Q: What does r²SCAN give for Al3AgY2 (space group Cm)?
A: The E_f is -0.50 eV per atom.

Q: What does r²SCAN give for a neutral Al vacancy in Cr2AlC MAX phase (space group P63/mmc)?
A: The net magnetic moment of the vacancy supercell relative to the pristine supercell is 0.83 μ_B.

Q: What does RPA, on RPBE's structures give for the (110) face of Pd5S2 (space group C2/c)?
A: The adsorption energy of OH in the random phase approximation is 0.48 eV.

Q: What does r2SCAN+rVV10 give for cadmoselite (CdSe)?
A: The magnetic moment per atom is 0.00 μ_B/atom.

Q: What does r2SCAN+rVV10 give for AlCdSbS (space group R3m)?
A: The incompressibility is 57 GPa.

Q: What does HSE give for SrCa7Ti8O24 (space group I-4m2)?
A: The E_f is -3.26 eV per atom.

Q: What does r²SCAN give for TlCu3Se2 (space group C2/m)?
A: The incompressibility is 45 GPa.

Q: What does r²SCAN give for SrP2 (space group P21/c)?
A: The density is 3.39 g/cm3, the energy relative to the most stable decomposition products is -1 meV/atom and the cohesion energy is 3.82 eV per atom.

Task: estimate the r²SCAN result for Zr7As4 (space group C2/m).
Answer: magnetic moment per atom 0.00 μ_B/atom

Task: estimate the r2SCAN+rVV10 result for the neutral V(Te) defect in CdMg2Te3 (space group Cc).
Answer: net magnetic moment of the vacancy supercell relative to the pristine supercell 0.00 μ_B

Q: What does r²SCAN give for In6Ba (space group P4/nbm)?
A: The E_f is -0.34 eV per atom.

Task: estimate the r²SCAN result for PtScP (space group P-6m2).
Answer: average volume per atom 17.0 A^3/atom

Task: estimate the the study of adsorption in HSE06 (starting from r2SCAN's structures) result for the (110) surface of NbW7 (space group Im-3m).
Answer: energy of adsorption of CO from the Heyd–Scuseria–Ernzerhof (HSE06) functional -2.338 eV

Task: estimate the HSE result for Mg2HgF6 (space group P-31m).
Answer: calculated energy gap 5.04 eV

Task: estimate the r2SCAN+rVV10, against HSE06's band edges result for the Bi(Te) defect in ordered Cd0.5Zn0.5Te (space group I-42d).
Answer: acceptor charge transition level referenced to the VBM 0.60 eV and deepest defect level measured from the nearest band edge 0.60 eV

Q: What does the study of doping limits (r2SCAN, against HSE06's band edges) give for PbTa2O6 (space group Pnma)?
A: The upper limit of the Fermi level under n-type doping, measured down from the CBM is 0.70 eV and the p-type pinning energy relative to the VBM is 0.98 eV.